Calculated properties

CaCsCO3F (P-6m2, #187) by DFT-PBEsol -> lowest zone-center optical phonon frequency (negative if imaginary) -108.9 cm^-1, average electronic part of the relative permittivity 2.697, directionally averaged long-wavelength refractive index 1.642, optical birefringence (extraordinary minus ordinary) -0.119
beta-WSi2, -1% uniaxial strain along [1-100] by r2SCAN+rVV10+SOC (remark: doubtful: the gap is so narrow that the bands may be crossed or inverted) -> calculated lowest direct bandgap 0.779 eV
CdCaSi (Cmcm, #63) by vdW-DF-C09 -> density of states within about 0.4 eV of the Fermi energy 0.215 states/eV per atom
CoFe2 (I4/mmm, #139), at 16 GPa by r2SCAN+rVV10 -> net spin moment 2.4 μB/atom
MgCa2S3 (Cc, #9) by DFT (r2SCAN) -> average electron effective mass 0.35 m₀
Zn2Mo2C (P63/mmc, #194) by r2SCAN+rVV10+SOC -> density of states within about 0.2 eV of the Fermi energy 0.747 states/eV per atom
MgCd2Hg3Te6 (P3m1) by DFT-PBEsol -> calculated band gap 0.0 eV
AgCuScY (F-43m, #216) by optB88-vdW -> formation energy per atom -0.3 eV atom⁻¹
In2Ga2BAs5 (I-4m2) by GAM -> formation energy per atom 0.1 eV atom⁻¹
ordered MgS0.25Te0.75 (R3m, #160) by r2SCAN+SOC -> hole eff. mass (directional harmonic avg.) 0.462 m₀
MgNiCo2C (P4/mmm, #123) by DFT-PBEsol -> D_calc 6.773 g cm⁻³, mean nearest-neighbour distance 2.018 Å, avg. distance from Co to its 2 NNs 1.858 Å, avg. distance from Ni to its 2 NNs 1.890 Å
ZnPd5Se (P4/mmm, #123) by DFT (r2SCAN) -> formation energy per atom -0.3 eV atom⁻¹